DFT results

A P substitutional on N in beta-silicon nitride (on the N site with 3 Si neighbours at a mean 1.73 Å, net spin 1 μB at charge +1 and 0 μB at charge 0, in a metastable form at charge 0) was studied in DD-r²SCAN (remark: one charge is never the lowest (negative U); such values missed their lab check), where its Eem^vert (e⁻ capture, initial q = +1) equals 3.54 eV, its vertical electron photoionization energy of the defect in charge state 0 equals 5.14 eV, its classical (Franck-Condon) emission energy for radiative hole capture at charge 0 equals 1.81 eV and its E_opt (vertical), hole photoionization to the valence band from charge +1 equals 3.41 eV.

The reaction Ge (adatom) + In (top layer) → Ge (top layer) + In (adatom) (an adatom's exchange into the top layer) on clean InN(10-10) surface (1.61 nm² cell) was studied in r²SCAN+rVV10 (remark: not checked against measurements), where its ΔE_rxn equals -1.01 eV.

A Zn atom (bonded to 4 O; 3.86 Å from the defect) at interstitial H (charge -1; as a hydroxyl; nearest metals Zn at 2.5 Å, Zn at 2.5 Å, Zn at 2.5 Å, Zn at 2.6 Å and Zn at 3.1 Å) in amorphous In-Ga-Zn-O (In:Ga:Zn = 1:1:4) was studied in r2SCAN (remark: not checked against measurements; a learned potential made the glass; metals trap two of the electrons, and in HSE06 such forms are almost never as stable as charge +1; without the cell's charged background, about 0.2 eV higher per unit of positive charge; with the core hole its sign may differ), where its Zn 1s BE shift (initial state only) vs. mean Zn BE of the defect-free film equals 0.31 eV and its initial-state contribution to the Zn 1s binding energy shift, referenced to the same atom with no defect present equals -0.21 eV.

Within HSE06 on r²SCAN geometries, an O atom (bonded to 1 In and 3 Zn; 3.87 Å from the defect) at interstitial H (charge +1; as a hydroxyl; nearest metals Zn at 2.4 Å, Zn at 2.4 Å, In at 2.5 Å, Zn at 2.8 Å and In at 2.9 Å) in amorphous In-Ga-Zn-O (In:Ga:Zn = 5:1:6) (remark: such values missed their lab check; a learned potential made the glass) is found to have a ¹⁷O quadrupolar coupling constant C_Q of 1.55 MHz.

Within r²SCAN-D4//ωB97X-D3(BJ), the gas-phase ligand exchange Ni(CH2CHCH2)2 + BH3 → NiH(CH2CHCH2) + BH2CH2CHCH2 (remark: not checked against measurements) is found to have a ΔH_rxn at 298 K of 134.1 kJ mol⁻¹.

Within r²SCAN+rVV10, the reaction HfCl4 → HfCl4 (which only trades Cl with the surface, and is left with no bond to it) on Cl/Si(100)-(2×1) at one Cl per dimer atom (1.18 nm² cell) (remark: not checked against measurements; a product has no bond to the surface, and might desorb) is found to have a ΔE_rxn (separated reactants → adsorbed products) of -0.33 eV.

Within rev-vdW-DF2, AlH(acac) adsorbed on Al-terminated θ-CuAl2(001) (acac: acetylacetonate) (remark: the surface itself rearranges) is found to have an adsorbate Al–H bond length of 1.59 Å.

the TS of the oxidative addition Rh(CH2CHCH2)(CO)2(g) + HCl(g) → RhH(CH2CHCH2)Cl(CO)2(g) (singlet path) was studied in ωB97X-D3(BJ), where its unsigned imaginary frequency νi equals 687 cm-1 and its q_Hirshfeld (first reactant fragment) equals 0.24 e.

Within PBEsol + non-self-consistent spin-orbit coupling on rescaled r²SCAN geometries, a free-standing [100] nanowire (d = 1 nm) of Ir (iridium) (Fm-3m) (21 atoms per repeat, 300 K, current along the wire) (remark: not checked against measurements) is found to have a ballistic Landauer conductance of 7.90 G₀, a G_ballistic/A of 0.794 ×10¹⁵ S/m², a bulk-normalized ballistic conductance per area of 0.407 and a conductivity ratio σ/σ_bulk assuming equal, constant relaxation times of 0.157.

Within LAK on r²SCAN geometries, an H atom (neighbours Ga at 1.60 Å (which has 3 O); nearest O at 2.71 and 2.79 Å) at an O vacancy holding one H (charge +1; as H on metal; the missing O was bonded to 1 Ga and 2 Zn; nearest metals Ga at 1.7 Å, Zn at 2.2 Å, Zn at 2.3 Å, Ga at 3.2 Å and Ga at 3.4 Å) in InGaZnO4 in the amorphous phase (remark: such values missed their lab check, which had only other elements; a learned potential made the glass) is found to have a quadrupolar coupling C_Q(²H) of 0.071 MHz and a ηQ of 0.08.

the first intermediate in the aqueous cleavage of the Zn-O bond of Zn(OH)(H2O)2-OSn(OH)3 (a cluster model of an oxide of In, Ga, Zn or Sn, such as IGZO or ITO) by HF2⁻ (3 further explicit waters, etchant at 1 mol/L, a path on which the metal first binds the new group; at this point: with the bond whole and a new group other than water on the metal) was studied in B3LYP-D4/C-PCM, where its Zn–O_LG distance (LG: leaving group) equals 1.967 Å, its zinc–fluorine distance in the new bond equals 1.901 Å and its new bond–leaving group bond angle equals 116 deg.

the gas-phase dissociative ionization e⁻ + Ru(EtCp) → Ru + EtCp⁺ + 2 e⁻ was studied in CCSD(T)//ωB97X-D3(BJ) (remark: not checked against measurements; some of this molecule's thresholds have a large triples correction; an atom's spin-orbit lowering may be too small; a ground state's spin is unsure), where its thermochemical threshold at 0 K equals 11.44 eV.